DFT results

PET-OMat, on slabs that it relaxed and DFT didn't gives HfSiSe (P4/nmm) a weighted surface energy of the Wulff shape (slabs relaxed by MLIP only) of 0.14 J m⁻², a surface area contribution of the main facet family to the equilibrium morphology (slabs optimised with an ML potential alone) of 92 %, a flatness of the Wulff polyhedron from surface slabs optimised solely by an ML potential of 24.08, an elongation of the equilibrium crystal habit, based on surface slabs optimised with a machine-learned potential alone of 1 and a sphericity of the equilibrium crystal shape (MLIP-only slab relaxation) of 0.27.